Calculated properties

S occupying an Al site at the coincidence-site-lattice Σ9 (221)[1-10] symmetric tilt boundary in CsCl-type NiAl (1 solute atom per 0.74 nm²) was studied in r²SCAN (remark: not checked against measurements), where its ΔE_seg for the lowest-energy segregation site, bulk NiAl substitutional reference (negative = attractive) equals -1.67 eV.